Within GGA-PBEsol, InGaSb2 (P3m1, #156) is found to have a formation energy per atom of -0.08 eV/atom.
The Bi_{S} defect (site 5 of 6) in Mo4S6SeTe (Pm, #6) (1-in-12 replacement) was studied in DFT-LDA (remark: doubtful: it includes the strain energy of another functional's geometry), where its substitution energy equals 2.58 eV.
A sheet of Ga2SeS (P3m1) (2 layers) was studied in HSE06@PBE, where its computed minimum vertical band gap equals 2.554 eV.
Within PBE0@PBE, K2Sn2AsSb (11-20) (P3m1, #156) (8.7 Å thick) is found to have a computed bandgap energy of 1.73 eV.